HISS gives monoclinic SrZn3 (space group C2/m) a mean density of states in a window of roughly ±0.4 eV centred on EF of 0.401 states/eV per atom.
PBEsol gives Pd9In2Sb (space group P4/mmm) a mean density of states in a window of roughly ±0.4 eV centred on EF of 0.602 states/eV per atom.
r2SCAN predicts that the cubic Nb3Cr(110) surface (space group Fm-3m) (t_film = 11.2 Å) has an avg. NN distance rNN of 2.679 Å, a separation of the film's two opposite outermost atomic planes of 9.130 Å and a smallest interatomic separation of 2.566 Å.
rMS-RPBEl gives a 2D sheet of trigonal Sc2S3 (space group P-3m1) (2 ML) an E_vac − E_CBM of 4.80 eV.
r2SCAN gives the tetragonal Sc5Au4In(101) surface (space group P4/mmm) (t_film = 13.2 Å) a surface energy per unit area of 1.45 J m-2.
optPBE-vdW predicts that the (100) surface of SrPdNiAl5 (space group Imm2) (10.1 Å film) has a mean density of states in a window of roughly ±0.2 eV centred on EF of 0.564 states/eV per atom.
LDA predicts that the trigonal MgPbSnS3(11-20) surface (space group P3m1) (t_film = 9.9 Å) has an ionization potential (IP) of 4.59 eV.
r2SCAN gives the hexagonal Ba2Au6Ge3(10-10) surface (space group P-62m) (t_film = 20.5 Å) a mean density of states in a window of roughly ±0.2 eV centred on EF of 0.373 states/eV per atom.
HSE06 gives tetragonal NaLi5Te2F2 (space group I4/mmm) (remark: doubtful) an electron band mass of 0.45 m_e.
LDA predicts that a Pd substitutional on Cu (Pd_Cu) in tetragonal Be2CuGaTe4 (space group I-42m) (on 1 of 4 sublattice sites) (remark: doubtful) has a total spin magnetic moment of the cell of 0.001 Bohr magnetons and a maximum site-projected spin moment of 0.000 Bohr magnetons.
PET-OMat-S (machine-learned potential) gives hexagonal Hf6Si2P (space group P-62m) a bulk modulus B0 of 142 GPa.
PBEsol predicts that cubic Mg3Cd5Si4 (space group P-43m) has a polycrystalline longitudinal elastic wave velocity vl of 4.703 km/s, a transverse wave speed cT in a polycrystalline solid of 2.569 km/s and a Debye temperature derived from elastic moduli of 307.9 K.
r2SCAN+D3(BJ)-ATM+SOC predicts that monoclinic SnPtS2Se2 (space group Cm) has a mh* (harmonic average over directions) of 0.493 m_e.
PBEsol predicts that the tetragonal Cs2PdI2Cl4(100) surface (space group I4/mmm) (t_film = 16.1 Å) has an E_vac − E_CBM of 5.59 eV.
HSE06 gives HgSb2S2Cl2 (space group C2/m) (remark: doubtful: it relaxed to a cell whose proportions differ from the given one's by over 8%) an electron band mass of 0.31 m_e.
HSE06 gives triclinic WCr5 (space group P-1) a calculated energy band gap of 0.00 eV.
GAM predicts that trigonal Ge3Bi11SeTe21 (space group P31m) has a calculated largest energy gap near the Fermi level of 0.331 eV and a calculated gap between the highest occupied and lowest unoccupied levels of 0.021 eV.
MACE-MPA-0 (machine-learned potential) predicts that Y3PdAl5 (space group P-62m) has a frequency of the lowest Γ-point optical mode (negative values denote imaginary frequencies) of 98.95 cm^-1.
HSE06 predicts that a neutral native Lu interstitial (Lu_i) in rhombohedral La2YLuO6 (space group R3) (30 atoms per supercell) has a calculated gap between the highest occupied and lowest unoccupied levels of 0.000 eV.
PBEsol predicts that a Na substitutional on Mg (Na_Mg) in triclinic Mg2Pb5Se7 (space group P-1) (on 1 of 4 sublattice sites) has a calculated largest energy gap near the Fermi level of 0.612 eV and a calculated gap between the highest occupied and lowest unoccupied levels of 0.000 eV.
r2SCAN gives a neutral Sb vacancy defect (Vac_Sb) (9-fold site) in orthorhombic ZrSb (space group Cmcm) (36 atoms per supercell) a mean density of states in a window of roughly ±0.4 eV centred on EF of 0.579 states/eV per atom.
r2SCAN predicts that a neutral native Ga interstitial (Ga_i) in monoclinic Zr2Cu2Ga3 (space group P21/m) (28 atoms per supercell) has a maximum host-atom displacement of 1.661 Å.
r2SCAN gives an Y substitutional on Gd (Y_Gd) (3-fold site) in monoclinic Gd3CI3 (space group P21/m) (on 1 of 12 sublattice sites) a mean density of states in a window of roughly ±0.4 eV centred on EF of 0.317 states/eV per atom, a DOS spin polarization near EF of -23.52 %, a total spin magnetic moment of the cell of 79.31 Bohr magnetons and a maximum site-projected spin moment of 6.893 Bohr magnetons.
PBEsol predicts that rhombohedral HfZrNbN2 (space group R3m) has a C33 of 414.8 GPa, a C44 of 131.8 GPa and a ν (Hill average) of 0.266.